First-principles data

Calculations on SrCaTi2O6 in R3 with HSE yield a volume of 11.6 Å³ per atom.

With r²SCAN, we obtain for a (2 1 0)-oriented surface of B2 VRu a work function of 4.19 eV.